DFT results

compound & symmetry & case & functional & remark & result \\
\hline
beta-gallium(III) oxide & C2/m & $\mathrm{In_{Ga}}$-$\mathrm{O_{i}}$ & HSE06 hybrid DFT & the host may rearrange around In_Ga–O_i(+2) & binding energy (positive if they attract) (In_Ga(0) + O_i(+1) + h⁺ → In_Ga–O_i(+2)) 0.33 eV \\
monoclinic HfO2 & P21/c & In on Hf's site next to Lu on Hf's site & PBE0 & - & binding energy (positive if they attract) (In_Hf(-1) + Lu_Hf(-1) → In_Hf–Lu_Hf(-2)) -0.16 eV \\